TaNb2N3 (P4/mmm); DFT-PBEsol; heat of formation: -0.8 eV/atom
In<sub>2</sub>CdSiO<sub>6</sub> (R-3, rhombohedral); DFT-r2SCAN; heat of formation: -2.0 eV/atom
In<sub>2</sub>Ni<sub>3</sub>Ge (P6/mmm, hexagonal); RPA@r2SCAN; heat of formation: -0.2 eV/atom
YPtNi (Imma); DFT-HSE06; heat of formation: -0.9 eV/atom
Na<sub>3</sub>AsS<sub>4</sub> (sodium tetrathioarsenate) (Pmn2<sub>1</sub>, orthorhombic); DFT-r2SCAN; heat of formation: -0.9 eV/atom
ZrHfS<sub>2</sub>Te<sub>2</sub> (P3m1, trigonal); optB88-vdW; heat of formation: -1.4 eV/atom
V2PdAgS4 (P-3m1); PET-MAD-S 1.6 (machine-learned potential); heat of formation: -0.8 eV/atom
InGaAsSb (Pmm2, orthorhombic); DFT-HSE06 (remark: doubtful: it includes the strain energy of another functional's geometry); heat of formation: -0.3 eV/atom
Na<sub>2</sub>SnF<sub>6</sub> (sodium hexafluorostannate(IV)) (P-31m, trigonal); RPA@r2SCAN; heat of formation: -2.9 eV/atom
Hg<sub>2</sub>CdMgSeTe<sub>3</sub> (Cm, monoclinic); DFT-PBEsol; heat of formation: -0.4 eV/atom
Ga<sub>3</sub>La<sub>2</sub>Ca (P4/mmm, tetragonal); BEEF-vdW; heat of formation: -0.5 eV/atom
LuAlTa2O8 (P2/m); r2SCAN+rVV10; heat of formation: -3.3 eV/atom